DFT results

Calculations on a C substitutional on O neighboring an Y substitutional on Zr in ordered Hf₀.₅Zr₀.₅O₂ (Pc) (polar orthorhombic phase, Hf and Zr in alternate (001) planes, charge -1, on the O site with 2 Hf at 2.13 to 2.25 Å and 2 Zr at 2.13 to 2.26 Å, atom: O with 1 Hf at 2.05 Å, 1 Zr at 2.08 Å and 1 Y at 2.21 Å, 2.2 Å from the defect) with r²SCAN ΔSCF (remark: such values missed their lab check) yield a core-level O 1s binding-energy shift (relative to the same site in the perfect crystal) of -0.52 eV, a core-level O 1s binding-energy shift (relative to the mean over O's sites in the perfect crystal) of -0.74 eV, an initial-state part of the O 1s shift (relative to the same site in the perfect crystal) of -0.57 eV and a final-state (screening) part of the O 1s shift (relative to the same site in the perfect crystal) of 0.05 eV. With HSE06 on r²SCAN geometries, we obtain for an O atom (bonded to 1 Ga and 3 Zn; 2.93 Å from the defect) at interstitial H (charge +1; as a hydroxyl; nearest metals Zn at 2.3 Å, Zn at 2.4 Å, Zn at 2.5 Å, Ga at 2.8 Å and Zn at 2.8 Å) in amorphous In-Ga-Zn oxide (In:Ga:Zn = 1:3:6) (remark: such values missed their lab check; a learned potential made the glass) a quadrupole coupling C_Q of ¹⁷O of -3.95 MHz.